Formula	Symmetry	Theory	Result
hexagonal Nd₃FeGaS₇	No. 173	DFT-r2SCAN	electron band mass 5.60 mₑ
monoclinic Sc₃NTe₃	No. 14	DFT-r2SCAN	cell volume per atom 24.3 Å3/atom
TlFeMo2O8	Pnma	r2SCAN+U	main component Vzz of the EFG tensor at Tl -5.59 ×10²¹ V/m²; asymmetry parameter of the electric field gradient at Tl 0.12; main component Vzz of the EFG tensor at Fe -1.13 ×10²¹ V/m²; asymmetry parameter of the electric field gradient at Fe 0.63
tetragonal HfZr₂Pd₉	No. 123	DFT-r2SCAN	hafnium 5d density of states at the Fermi energy per eV per hafnium atom 0.32; zirconium 4d density of states at the Fermi energy per eV per zirconium atom 0.67; palladium 4d density of states at the Fermi energy per eV per palladium atom 0.052
monoclinic PmBiO₄	No. 15	DFT-r2SCAN	effective mass of holes at 14° to the ab-plane normal 2.9 mₑ; hole effective mass along b 4.6 mₑ; valence-band hole effective mass at an angle of 14° to a 5.3 mₑ
Rh3GeB	P4/mbm	DFT-r2SCAN	elastic modulus c11 296 GPa; elastic modulus c12 207 GPa; elastic modulus c13 150 GPa; elastic modulus c33 445 GPa; elastic modulus c44 69.2 GPa; elastic modulus c66 95.9 GPa
K6(SeO5)(SeO4)	P41212	DFT-r2SCAN	electron effective mass in the ab plane 0.63 mₑ; me*[001] 0.59 mₑ
tetragonal CaLa₂BiN	No. 123	r2SCAN+rVV10	real part of the dielectric function at 633 nm 0.88; imaginary part of the dielectric function at 633 nm 2.4
orthorhombic Ca₈In₂Al	No. 71	DFT-r2SCAN	worst-axis resistivity scaling figure of merit ρ0 × λ 89.8 ×10⁻¹⁶ Ω m²; transport spin polarization 20 %
triclinic RbRu₂(P₂O₇)₂	No. 2	DFT-r2SCAN	nearest-neighbour P–O distance 1.50 Å; nearest-neighbour Ru–O distance 1.97 Å; nearest-neighbour Rb–O distance 2.63 Å
Sc4CS2	Cmmm	DFT-r2SCAN	plasma frequency 3.37 eV; rms Fermi velocity ⟨v_F²⟩^(1/2) 4.29 ×10⁵ m/s; ρ0λ product 19.5 ×10⁻¹⁶ Ω m²; min. plasma freq. 2.61 eV; max. plasma freq. 4.30 eV; figure of merit ρλ along the optimal transport axis 12.4 ×10⁻¹⁶ Ω m²
rhombohedral La₂PTe	No. 160	r2SCAN+rVV10	E_f -1.85 eV per atom
Ba3P3O10Br	P212121	r2SCAN + spin-orbit coupling	valence-band spin splitting 8 meV; k-linear spin-splitting coefficient of the valence band 0.05 eV Å; conduction-band spin splitting 0.00 meV
cubic TiCuAuZn	No. 216	DFT-r2SCAN	unscreened plasma energy of the conduction electrons 3.76 eV; lowest volume plasmon energy Ep 13.54 eV; onset of interband transitions 0.46 eV; total solar absorptance of an opaque surface 48 %; visible light transmittance of a 10 nm film 37 %; absorptive part ε2 of the interband dielectric function averaged from 800 to 2500 nm 33
monoclinic TbMoO₄Cl	No. 12	r2SCAN shifted to the HSE06 gap	n∞ 1.95; high-frequency dielectric constant ε∞ 3.81; real refractive index (589 nm) 2.00; long-wavelength birefringence 0.122; Δn at 589 nm 0.134; reciprocal dispersive power 28
Ti4MnRh	P4/mmm	DFT-r2SCAN	Bader volume averaged over Ti sites 12.6 Å³; Bader volume averaged over Mn sites 18.2 Å³; Bader volume averaged over Rh sites 21.4 Å³